Computed values

Ti₃Ge in I4̄ | r2SCAN | current spin polarization (I_maj − I_min)/(I_maj + I_min): 0.00 % | ωp,min over all directions: 1.20 eV | highest Drude plasma frequency along any direction: 1.91 eV | ρ × λ: 32.1 10⁻¹⁶ Ω m² | ρ × λ (best axis): 20.0 10⁻¹⁶ Ω m² | ρλ figure of merit along the least favorable axis: 45.9 10⁻¹⁶ Ω m²